{"compound": "NaCuC2(1 1 0) slab", "space_group": "P4/mmm, #123", "system": "7.9 Å slab", "method": "r2SCAN+rVV10", "VBM depth below vacuum [eV]": 5.25}
{"compound": "InAl3As2Sb2", "space_group": "P3m1", "system": "(11-20) surface, 10.6 Å film", "method": "DFT-LDA", "VBM depth below vacuum [eV]": 5.02}
{"compound": "KLi2F3", "space_group": "I4/mmm", "system": "(100) surface, 3.8 Å film", "method": "vdW-DF2", "VBM depth below vacuum [eV]": 7.60}
{"compound": "Rb2NiAs2(1 0 0) slab", "space_group": "Cmcm, #63", "system": "13.5 Å slab", "method": "HISS", "VBM depth below vacuum [eV]": 3.03}
{"compound": "LiTl2GaF6(11-20) slab", "space_group": "P-3m1, #164", "system": "5.9 Å slab", "method": "DFT (r2SCAN)", "VBM depth below vacuum [eV]": 7.36}
{"compound": "Hg2Zn3S2Te3(0 1 0) slab", "space_group": "Imm2, #44", "system": "6.4 Å slab", "method": "DFT (r2SCAN)", "VBM depth below vacuum [eV]": 4.91}
{"compound": "Ga3AlBAs5(0 1 0) slab", "space_group": "Cm, #8", "system": "3.9 Å slab", "method": "hybrid DFT (HSE06)", "VBM depth below vacuum [eV]": 5.79}
{"compound": "digallium pentatelluride", "space_group": "C2/m, #12", "system": "nanosheet, number of layers: 1", "method": "DFT-LDA", "VBM depth below vacuum [eV]": 5.14}